Calculated properties

Within MACE-MPA-0 (machine-learned potential), CaTiGe2O7 [C2, #5] (-1% (001) biaxial strain) is found to have an E_strain of 1.369 meV/atom and an average of the two in-plane principal stresses (tension taken as positive) of -1.717 GPa. BeCaO2 [I-42d, #122] (+1.5% (001) biaxial strain, out-of-plane dimension fixed) was studied in vdW-DF3-opt1, where its E_strain equals 5.268 meV/atom and its average of the two in-plane principal stresses (tension taken as positive) equals 5.758 GPa. Within PET-OMat-S (machine-learned potential), Y2HfO5 [Cmcm] (+1.2% biaxial strain in the (001) plane) is found to have an E_strain of 3.964 meV/atom and an average of the two in-plane principal stresses (tension taken as positive) of 3.327 GPa. PdCu4 [P42/m, #84] (+2.4% (001) biaxial strain) was studied in MEAM (force field), where its E_strain equals 4.815 meV/atom and its average of the two in-plane principal stresses (tension taken as positive) equals 2.546 GPa.